We ran r2SCAN with a full core hole on an O atom (neighbours Zn at 1.91 Å (which has 4 O), Zn at 1.97 Å (4 O), Zn at 1.99 Å (4 O), Zn at 2.05 Å (5 O)) in non-crystalline Ga-Zn oxide of metal composition Ga:Zn = 1:5 (defect-free, quenched sample 1, 1 eV broadening, energy scale calibrated to ZnO's measured peak) (remark: not checked against measurements; a learned potential made the glass) and found that its O K-edge absorption cross section at the 1st of 2 peaks is 0.86 Mb and its peak absorption cross section at the oxygen K edge (2nd peak out of 2) is 1.24 Mb.